Computed values

- In-Zn-O in the amorphous phase (In:Zn at. ratio 1:1), In atom (bonded to 6 O at 2.12 to 2.34 Å) (the higher in coupling of 2 such), defect-free, quenched sample 4: HSE06 on r²SCAN geometries (remark: such values missed their lab check, which had only other elements; a learned potential made the glass; the sign means little, as η is near 1) quadrupole coupling constant C_Q of ¹¹⁵In 207 MHz
- gas-phase reaction Al(C2H5)2Br → Al(C2H5)Br + C2H5: r²SCAN-D4//PBE0-D3(BJ) (remark: not checked against measurements) ΔH_rxn at 298 K 288.0 kJ/mol
- rutile GeO2 (P42/mnm, tetragonal), Ge vacancy, charge 0, spin 1, about Cs symmetry, nucleus: O with 2 Ge at 1.73 to 1.77 Å, 2.49 Å from the atom with the most spin: r²SCAN on HSE06 geometries (remark: a lower, rearranged state exists; the state is in doubt; the ground state is unsure; in a test radical the isotropic part was over 25% off the all-electron value) isotropic hyperfine parameter a for ¹⁷O 0.39 MHz, axial component of the ¹⁷O hyperfine tensor, (A∥ − A_iso)/2 -2.38 MHz
- Si2CN4 (Aea2, orthorhombic), interstitial Na: HSE06 (remark: this charge state isn't settled) d_min(Na–N), q = -1 2.32 angstrom
- MoN (Pnma, orthorhombic), vacancy-mediated Al diffusion, on Mo's site, paired with a vacancy of Mo, axes b < c < a: PBEsol on r²SCAN geometries (remark: not checked against measurements; the perfect host can distort, which makes this less sure; a structure wasn't relaxed in its final electronic state) binding energy of the solute–vacancy pair (positive values mean binding) 0.44 eV
- ZnGaInO4 (P2/m, monoclinic), Se at the O position, with its cations ordered, on the O site with 2 Ga + 2 Zn neighbours at a mean 2.03 Å, net spin 0 μB at charge +2 and 1 μB at charge +1: HSE06 (remark: one charge is never the lowest (negative U); from an extrapolated curve; such values missed their lab check) Franck–Condon shift dFC in charge state +1, from the geometry of charge state +2 2.51 eV
- H3PO4 attack on a Hf(OH)2F-OHf(OH)3 cluster representing HfO2 with Hf–O bond rupture in aqueous medium, 3 further explicit waters, etchant at 1 mol/L, a path on which the metal first binds the new group: ωB97M-V/SMD//B3LYP-D4 (remark: this method missed its lab check; includes the metal's uptake of water; the metal may hold too few waters; forms with a further bridge, which can be much lower, were left out) ΔE_elec of the reactant complex vs. separated reactants -189.7 kJ/mol, ΔE‡_el (separated reactants → TS1, Hf-O bond formation) -175.3 kJ/mol, ΔEel(INT1, bond intact, new non-aqua ligand on the metal) vs. separated reactants -224.5 kJ/mol, electronic energy of TS2 (H transfer) relative to the separated reactants -167.9 kJ/mol, ΔE_elec (separated reactants → Int2, bond intact, new metal-bound group other than H2O) -167.8 kJ/mol, electronic energy of the hafnium–oxygen bond cleavage transition state (TS3) referenced to the infinitely separated reactants -151.2 kJ/mol
- C at the Cu/β-Si3N4 coincidence phase boundary, (111) plane of Cu against (0001) plane of β-Si3N4, one solute atom per 0.50 nm², matched at 9:1 surface cells, rotated by 0°, Si3N4 strained by -0.3% and -0.3%: r2SCAN (remark: not checked against measurements; an idealized interface, with no sites tried inside the Si3N4) segregation energy at the most stable site, relative to an interstitial site in bulk Cu (negative = favorable segregation) -1.14 eV
- Mg–Rh pair (neutral atoms, isolated), lowest electronic state found, spin-unrestricted: scalar-relativistic r²SCAN ⟨S²⟩ value at R = 0.5 Å 0.76, ⟨S²⟩ value at R = 0.6 Å 1.26, ⟨S²⟩ value at R = 0.7 Å 3.78, ⟨S²⟩ value at R = 0.8 Å 0.76, ⟨S²⟩ value at R = 0.9 Å 0.77, ⟨S²⟩ value at R = 1 Å 0.76
- wurtzite-type GaN with magnesium substituted on 16.7% and niobium on 8.33% of the cation sites, stress-free, one quasi-random Ga36Mg8Nb4N48 cell: r²SCAN+rVV10 (remark: not checked against measurements) a 3.232 angstrom, unit-cell dimension along the c axis 5.202 angstrom
- m-HfO2, interstitial H, charge -1, no free-carrier scattering, averaged over directions: HSE06 (partly with r²SCAN force constants) + T-matrix and Boltzmann transport (remark: the same calculation in r2SCAN missed its lab check on dopants that give free carriers; the defect's scattering is probably a little low; the host's anharmonic force constants fit less well than usual) κ_lat(300 K) at a defect concentration of 1×10¹⁷ cm⁻³ 13.1 W/m-K, lattice thermal conductivity at 300 K for a defect concentration of 1 × 10¹⁸ cm⁻³ 13.0 W/m-K, phonon contribution to the thermal conductivity at 300 K with 1 × 10¹⁹ defects per cm³ 12.8 W/m-K, phonon thermal conductivity at 300 K and a defect density of 1 × 10²⁰ cm⁻³ 11.3 W/m-K, phonon thermal conductivity at 300 K and a defect density of 1 × 10²¹ cm⁻³ 6.92 W/m-K
- WAl5 (P6322), (10-10) surface, outer planes as cut: Al4/Al3W/Al3W/Al4 at depths of 0.0/1.4/2.8/4.2 Å: r²SCAN+rVV10//rev-vdW-DF2 (remark: not checked against measurements) surface energy γ (at mid-range chemical potentials) 1.68 J/m²
- layered hexagonal GaN doped with 16.7 cat% Lu, held flat, clamped to the wurtzite phase's (0001) plane at +3% biaxial strain, one quasi-random Ga40Lu8N48 cell: r²SCAN+rVV10 effective coordination number around Ga 3.4, mean bond length around Ga 1.930 angstrom, effective coordination number around Lu 4.5, mean bond length around Lu 2.176 angstrom, effective coordination number around N 3.3, mean bond length around N 1.955 angstrom
- N on O's site in amorphous In-Ga oxide (In:Ga = 3:1), at an O site originally bonded to Ga at 1.82 Å, In at 2.23 Å, In at 2.24 Å: r2SCAN (remark: a learned potential made the glass; not checked against measurements, and a related check on crystals missed; one site in one model) V_O filling energy per ½N2 (charge 0 vacant, -1 occupied, εF at the CBM, negative if energy is released) 0.35 eV, V_O filling energy per ½N2 (charge +2 vacant, -1 occupied, εF at the CBM, negative if energy is released) 0.63 eV
- gas-phase dissociative electron attachment e⁻ + nBuSH → nBu + SH⁻, parent molecule: 1-butanethiol: B2GP-PLYP-D3(BJ)//ωB97X-D3(BJ) (remark: not checked against measurements) thermochemical reaction threshold ΔE(0 K) 0.87 eV
- silylated SiO2 (α-cristobalite, (101) face) with 2.4 –OSi(CH₃)₃ and 2.4 residual OH per nm², O atom (bonded to C and Al) of intact adsorbed AlMe2(OiPr), coverage 0.61 per nm²: HSE06 ΔSCF on r²SCAN+rVV10 geometries (remark: not checked against measurements; one of several forms of this termination) O 1s CLS vs. the central O of C–O–Al in gaseous Me2AlOiPr -1.72 eV